[ωB97M-V//ωB97X-D3(BJ)] gas-phase dissociation CoCp(C2Me2)(CO)⁻ (rearranged) → Co(C2Me2)(CO) + Cp⁻, C2Me2: 2-butyne (remark: not checked against measurements; the double hybrid and the other functionals disagree): 0 K dissociation energy = 2.12 eV
[HISS] an O vacancy with added 2 F near the interface of monoclinic HfO2(001) on amorphous SiO2, 2.5 Å into the monoclinic HfO2 from interface 1 (remark: one site in one model; not checked against measurements): passivation reaction energy (negative if exothermic) exchanging atoms with F2 molecules (Fermi level at mid-gap of monoclinic HfO2) = -8.34 eV, passivation reaction energy (negative if exothermic) from 2 HF, releasing H2 (Fermi level at mid-gap of monoclinic HfO2) = -2.26 eV
[HSE06 hybrid DFT] 4H-silicon carbide, (Ga_Si–Cᵢ) defect complex, most stable geometry for each charge state (remark: not checked against measurements): ΔV_rel (q = +1, EF = EV) = 14.9 Å^3, charge-state +1 relaxation volume, Fermi level pinned to the conduction band edge = 15.2 Å^3, ∂E^f/∂ε_biax, (001) plane, tensile ε > 0, q = +1, EF = VBM = -323 meV/%, strain derivative of the defect formation energy for uniaxial stress along [100] (tensile strain positive), charge state +1, EF at the VBM, minimum over defect orientations = -135 meV/%, max. dE_f/dε over orientations (uniaxial stress ∥ [100], tensile ε > 0, q = +1, EF = E_VBM) = -124 meV/%
[HSE06 at r2SCAN's lattice] beta-gallium oxide (C2/m, no. 12), (Si_Ga–Zn_Ga) defect complex, charge 0, at a 4-fold site of Ga, C1 symmetry, local vibrational mode: the highest of 4, mainly a stretch of O-Si (remark: its lab check passed, but had no case like this): harmonic vibrational frequency = 944 1/cm